formula & symmetry & system & method & electron-phonon resistivity at 300 K [μΩ-cm] \\
\hline
BaAgGa$_{6}$ & P4/mmm, tetragonal & - & PBEsol & 23.4 \\
ScIn$_{2}$Al & P4/mmm, tetragonal & same cell size and shape as YIn$_{2}$Al & PBEsol & 17.5 \\